DFT results

SiH₃(NiPr₂) on am-SiO₂ with a surface OH concentration of 4.1×10¹⁴ cm⁻², coverage 0.69 per nm², reacted: split into SiC6H16N (on O) and H (on Si), 1 Si-H bond opened; HSE06-D3//r2SCAN+rVV10 (remark: the same calculation in r2SCAN+rVV10 missed its lab check; one small patch, and a learned potential made the glass; the surface is metastable, as it has a lower form; other products may be lower); reactive adsorption energy relative to the gas-phase molecule (negative = exothermic) -1.76 eV
wurtzite CdSe (P63mc), N on Se's site; r2SCAN+rVV10 with HSE06 band edges + a polaron self-interaction correction (remark: spin-orbit coupling matters here, and is left out; may be too deep; this method missed its lab check); charge-state transition level (0/-) referenced to the VBM 0.18 eV; charge-state transition level (0/-) under the CBM 1.40 eV